With DFT-HSE06, we obtain for HgCd3O4 (space group I-42m) a computed direct band gap of 0.48 eV and a computed Eg^SOC of 0.43 eV.